Computed values

LDA run on rhombohedral GeSb2Se4 (R3m), isolated sheet, 1-layer-thick film (remark: doubtful) finished: IP = 5.1 eV
PBE+D3(BJ) run on brucite MgH2O2, isolated sheet, 1-layer-thick film finished: IP = 4.5 eV
HSE06@PBE run on AlGa5Se6, neutral Ga vacancy (site 3 of 3) in a sheet, 36-atom cell finished: IP = 6.1 eV
HSE06@PBE run on trigonal lutetium fluoride LuF3 (P-3m1), (10-10) facet, d_slab = 10.1 Å finished: IP = 11.1 eV